{"formula": "Mg3Ga2Si3N8", "sg": "P-4", "case": "Ni(Ga) (site 1 of 2), 1 out of 4", "xc": "N12", "net spin magnetic moment per cell [μ_B]": 2.999, "maximum local spin moment [μ_B]": 1.520}
{"formula": "Ag12InSn3", "sg": "P4/mmm", "case": "V(Ag) (q = 0) (site 3 of 5), 32 atoms/cell", "xc": "HSEsol", "electronic density of states near the Fermi level (within about 0.4 eV) [states/eV per atom]": 0.294}
{"formula": "BaAuZn2Ga", "sg": "I4mm", "case": "neutral Ga interstitial, 25-atom cell, from the pure elements", "xc": "r2SCAN", "formation energy [eV]": 1.00}
{"formula": "NbPt", "sg": "P4/mmm", "case": "Mn(Nb), 1 out of 16", "xc": "r2SCAN", "a-axis lattice constant [Å]": 2.803, "unit-cell edge length c [Å]": 4.094, "average bond length at the dopant site (12 nearest neighbors) [Å]": 2.828, "relative variation of the volume per atom [%]": -0.466}